DFT results

| crystal | case | method | remark | common logarithm of the reaction probability per surface collision from the gas phase at 300 °C, layer blocking not included |
|---|---|---|---|---|
| splitting of surface-bound N$_2$H$_4$ into 2 surface-bound NH$_2$ fragments on the (321) face of molybdenum already carrying 1.2 C$_6$H$_6$ per square nanometer | cell cross-section 1.67 nm^2 | harmonic transition-state theory on r²SCAN+rVV10//rev-vdW-DF2 | the same calculation in rev-vdW-DF2 missed its lab check on clean surfaces' barriers; any barrier to entering the layer is left out; no saddle was found on the path | 0.0 |
| reaction Ru(cymene)(chd)* → Ru(cyclo[CH2CHCHCHCHCH])(cymene)* + H* on Ru(10-15) precovered with 5.9 O per nm² | 1.69 nm² cell, chd: 1,3-cyclohexadiene, cymene: p-cymene | harmonic transition-state theory on optB88-vdW//rev-vdW-DF2 | the same calculation in rev-vdW-DF2 missed its lab check on clean surfaces' barriers; the barrier may be far too high, as the path may not begin at the reactant's lowest pose; the layer rearranges into a higher form than its reference, and a lower one may exist; the search may have missed a lower arrangement of the layer; may be too fast, as any rise to the separated fragments isn't counted | 0.0 |
| bond-breaking step HCOOH* → HCOO* + hydrogen adatom on rhodium (111) with a preadsorbed PF$_3$ density of 3.0 nm⁻² | cell cross-section 1.01 nm^2 | harmonic transition-state theory on RPBE//rev-vdW-DF2 | any barrier to entering the layer is left out | -7.0 |
| bond-breaking step CH$_3$CH(CH$_3$)OH* → CH$_3$CH(CH$_2$)OH* + hydrogen adatom on iridium (111) with a preadsorbed PF$_3$ density of 2.9 nm⁻² | cell cross-section 1.03 nm^2 | harmonic transition-state theory on optB88-vdW//rev-vdW-DF2 | the same calculation in rev-vdW-DF2 missed its lab check on clean surfaces' barriers; any barrier to entering the layer is left out; may be too fast, as any rise to the separated fragments isn't counted | -2.3 |